| formula | space group | theory | calculated bandgap energy [eV] |
|---|---|---|---|
| Mo2Si | P-31m, #162 | HSE06 hybrid DFT | 0.00 |